Computed values

CuIn2 (Fm-3m)
functional: DFT-PBEsol
density of states N(E) averaged over approximately EF ± 0.2 eV: 0.338 states/eV per atom
⟨vF⟩: 12.71 10⁵ m/s
Hill shear modulus: 32.17 GPa
E_Hill: 83.80 GPa
C11: 112.0 GPa
C12: 50.11 GPa

TaC2 (P6/mmm), on the lattice of TaB2
functional: DFT-r2SCAN
density of states N(E) averaged over approximately EF ± 0.2 eV: 0.459 states/eV per atom
⟨vF⟩: 8.259 10⁵ m/s

Rh-Zn compound Rh3Zn (Pm-3m, #221)
functional: DFT-HSE06
density of states N(E) averaged over approximately EF ± 0.2 eV: 0.653 states/eV per atom
⟨vF⟩: 5.499 10⁵ m/s

La-Ir-Ni compound La2IrNi (R3m, #160)
functional: vdW-DF2
density of states N(E) averaged over approximately EF ± 0.2 eV: 1.214 states/eV per atom

Ti-Rh-Pt compound TiRhPt (Imm2, #44)
functional: AM05
density of states N(E) averaged over approximately EF ± 0.2 eV: 1.095 states/eV per atom
⟨vF⟩: 2.614 10⁵ m/s

Ca-Ag-Zn compound CaAg4Zn2 (I4/mmm, #139)
functional: DFT-HSE06
density of states N(E) averaged over approximately EF ± 0.2 eV: 0.268 states/eV per atom

magnesium hafnium carbide MgHf2C (R-3m, #166)
functional: DFT-PBEsol
density of states N(E) averaged over approximately EF ± 0.2 eV: 0.440 states/eV per atom
⟨vF⟩: 3.700 10⁵ m/s
Hill shear modulus: 41.79 GPa
E_Hill: 110.1 GPa
intraband plasma frequency ωp (isotropic average): 3.424 eV
in-plane Drude plasma frequency: 3.802 eV

Ru4NiPdAl4 (Amm2), -1% uniaxial strain along [001]
functional: DFT-HSE06
density of states N(E) averaged over approximately EF ± 0.2 eV: 0.682 states/eV per atom
strain energy Es: 0.891 meV per atom
uniaxial stress (tension positive): -2.066 GPa

In3SbTe2 (Immm, #71)
functional: OFR2
density of states N(E) averaged over approximately EF ± 0.2 eV: 0.301 states/eV per atom

Cu-Ni-In compound Cu2NiIn (P4/mmm, #123)
functional: r2SCAN-L
density of states N(E) averaged over approximately EF ± 0.2 eV: 0.483 states/eV per atom
⟨vF⟩: 5.981 10⁵ m/s

niobium ruthenium silicide NbRu3Si4 (R3, #146), lattice parameters set to NbCo3Si4 values
functional: DFT-r2SCAN
density of states N(E) averaged over approximately EF ± 0.2 eV: 0.460 states/eV per atom

Pt-Al compound PtAl4 (I4/mmm, #139), lattice parameters set to CoAl4 values
functional: DFT-r2SCAN
density of states N(E) averaged over approximately EF ± 0.2 eV: 0.309 states/eV per atom